We ran PET-OMAD-S (machine-learned potential) on ZrTi₂RuN₄ (space group R3m) (remark: without LO-TO splitting) and found that its highest optical phonon frequency at Γ is 633 cm-1.
When ordered In₀.₂₅Ga₀.₇₅Sb₀.₅As₀.₅ (space group R3m) is calculated with HSEsol, the volume is 26.5 Å3/atom.